| formula | system | theory | remark | result |
|---|---|---|---|---|
| Ru(chd)(CO)2 adsorbed on Al/Ru-terminated RuAl(110) | chd: 1,3-cyclohexadiene | rev-vdW-DF2 | - | net Bader charge on the adsorbate -0.80 e; work function change on adsorption (one adsorbate per 1.77 nm²) -0.25 eV; highest harmonic wavenumber of the adsorbate 3107 cm-1 |
| HCOO adsorbed on F-precovered Ru(0001) with 11.8 F atoms per nm² | 1.02 nm² cell | rev-vdW-DF2 | - | net Bader charge on the adsorbate -0.37 e; work function change on adsorption -0.50 eV; highest harmonic wavenumber of the adsorbate 3021 cm-1 |
| Mo(CH3C(O)CHC(CH2)O)(acac) adsorbed on Mo(111) | acac: acetylacetonate | rev-vdW-DF2 | - | net Bader charge on the adsorbate -2.30 e; work function change on adsorption (one adsorbate per 1.55 nm²) -0.32 eV; highest harmonic wavenumber of the adsorbate 3024 cm-1 |
| CoH(PF3)4/Si-terminated CoSi2(111) with an Cl precoverage of 5.4 nm⁻² | 1.49 nm² cell | rev-vdW-DF2 | - | net Bader charge on the adsorbate -0.10 e; work function change on adsorption -0.07 eV; highest harmonic wavenumber of the adsorbate 1924 cm-1 |
| CH3CH2I adsorbed on Rh(111) precovered with 1.3 hfac per nm² | 1.57 nm² cell, hfac: hexafluoroacetylacetonate | rev-vdW-DF2 | - | net Bader charge on the adsorbate 0.38 e; work function change on adsorption -0.62 eV; highest harmonic wavenumber of the adsorbate 3038 cm-1 |
| Cl(ads) on tetragonal WSi2(112) with Si termination and 12.1 F(ads) per nm² already present | 1.24 nm² cell | rev-vdW-DF2 | the surface itself rearranges; the layer rearranges into a higher form than its reference, and a lower one may exist; the layer has a lower arrangement that the search missed; the search may have missed a lower arrangement of the layer; may include a further rebuilding of the surface | net Bader charge on the adsorbate -0.68 e; work function change on adsorption -0.10 eV; highest harmonic wavenumber of the adsorbate 347 cm-1 |
| atomic Mo on Si-terminated Mo3Si(110) with 14.8 Si per nm² preadsorbed | 1.35 nm² cell | rev-vdW-DF2 | the layer has a lower arrangement that the search missed | net Bader charge on the adsorbate 0.07 e; work function change on adsorption -0.17 eV; highest harmonic wavenumber of the adsorbate 216 cm-1 |
| Ni(dmap)2 adsorbed on Al/Ni-terminated NiAl(110) precovered with 21.9 Ni per nm² | 1.64 nm² cell, dmap: 1-dimethylamino-2-propoxide | rev-vdW-DF2 | - | net Bader charge on the adsorbate -0.25 e; work function change on adsorption -1.77 eV; highest harmonic wavenumber of the adsorbate 3061 cm-1 |